Calculated properties

We ran r2SCAN on MoO(P2O7) [P21/c] and found that its principal component of the electric field gradient at the molybdenum site is -6.72 ×10²¹ V/m², its EFG asymmetry (Mo) is 0.35, its Mo quadrupolar coupling constant CQ (absolute value) is 3.57 MHz and its frequency of the uppermost Mo NQR line is 1.05 MHz. When Ba2Nb3WO12 [R-3m, no. 166] is calculated with r2SCAN+U, the principal component of the electric field gradient at the barium site is -1.89 ×10²¹ V/m², the EFG asymmetry (Ba) is 0.00, the Ba quadrupolar coupling constant CQ (absolute value) is 10.8 MHz, the frequency of the uppermost Ba NQR line is 5.39 MHz, the principal component of the electric field gradient at the niobium site is -4.69 ×10²¹ V/m² and the EFG asymmetry (Nb) is 0.01. When Sc4CuGaAl2 [R-3m, no. 166] is calculated with r2SCAN, the principal component of the electric field gradient at the copper site is 0.28 ×10²¹ V/m², the EFG asymmetry (Cu) is 0.00, the Cu quadrupolar coupling constant CQ (absolute value) is 1.47 MHz, the frequency of the uppermost Cu NQR line is 0.736 MHz, the principal component of the electric field gradient at the gallium site is -0.50 ×10²¹ V/m² and the EFG asymmetry (Ga) is 0.00. We ran r2SCAN+U+rVV10 on Ca3VCl8 [R-3m, no. 166] and found that its principal component of the electric field gradient at the calcium site is 1.81 ×10²¹ V/m², its EFG asymmetry (Ca) is 0.05, its Ca quadrupolar coupling constant CQ (absolute value) is 1.79 MHz, its frequency of the uppermost Ca NQR line is 0.383 MHz, its principal component of the electric field gradient at the vanadium site is 0.093 ×10²¹ V/m² and its EFG asymmetry (V) is 0.01.